{"formula": "Cu₂HfTe₂Se", "sg": "C2/m", "case": "temp. 600 K", "xc": "r²SCAN", "phonon frequency below which 50% of the heat is carried for a grain size of 100 nm [cm-1]": 33, "phonon frequency below which 90% of the heat is carried for a grain size of 100 nm [cm-1]": 71}
{"formula": "β-HfNBr", "sg": "R3̄m", "case": "temp. 600 K", "xc": "r2SCAN+rVV10", "phonon frequency below which 50% of the heat is carried for a grain size of 100 nm [cm-1]": 88, "phonon frequency below which 90% of the heat is carried for a grain size of 100 nm [cm-1]": 190}
{"formula": "K3Cu2O4", "sg": "Cmcm", "case": "at 600 K", "xc": "r²SCAN", "phonon frequency below which 50% of the heat is carried for a grain size of 100 nm [cm-1]": 67, "phonon frequency below which 90% of the heat is carried for a grain size of 100 nm [cm-1]": 380}
{"formula": "KMgBO₃", "sg": "P2₁3", "case": "temp. 300 K", "xc": "r²SCAN", "phonon frequency below which 50% of the heat is carried for a grain size of 100 nm [cm-1]": 70, "phonon frequency below which 90% of the heat is carried for a grain size of 100 nm [cm-1]": 182}
{"formula": "ThNBr", "sg": "P4/nmm", "case": "temp. 600 K", "xc": "r2SCAN+rVV10", "phonon frequency below which 50% of the heat is carried for a grain size of 100 nm [cm-1]": 88, "phonon frequency below which 90% of the heat is carried for a grain size of 100 nm [cm-1]": 464}
{"formula": "Mg2CoV2O8", "sg": "Cmce", "case": "at 600 K", "xc": "r2SCAN+U", "phonon frequency below which 50% of the heat is carried for a grain size of 100 nm [cm-1]": 89, "phonon frequency below which 90% of the heat is carried for a grain size of 100 nm [cm-1]": 264}
{"formula": "MnIn₂SnO₆", "sg": "R3", "case": "temp. 600 K", "xc": "r2SCAN+U", "phonon frequency below which 50% of the heat is carried for a grain size of 100 nm [cm-1]": 74, "phonon frequency below which 90% of the heat is carried for a grain size of 100 nm [cm-1]": 181}
{"formula": "Zn₂GaV₃O₈", "sg": "R3̄", "case": "temp. 300 K", "xc": "r2SCAN+U", "phonon frequency below which 50% of the heat is carried for a grain size of 100 nm [cm-1]": 102, "phonon frequency below which 90% of the heat is carried for a grain size of 100 nm [cm-1]": 237}